Calculated properties

aminated m-HfO$_2$(001) with 3.8 bridging NH$_2$/nm² and 3.8 bridging OH/nm², surface Hf atom (bonded to 5 O and N, and to F of the adsorbate; 1.1 Å below the adsorbate-free surface's top heavy atom; one of 2 alike) beside reacted hexafluorobutadiene (split into C4F5 (on O) and F (on Hf)), surface coverage 0.95 nm⁻²; HSE06 ΔSCF on r2SCAN+rVV10 geometries (remark: its lab check passed, but had no case like this; the surface is metastable, as it has a lower form; its calibration, in a metal, may not carry over; other products may be lower; less sure for a transition metal in a compound); core-level Hf 4f7/2 binding energy (from the vacuum level of the adsorbate-free surface, calibrated to one measured line) 20.59 eV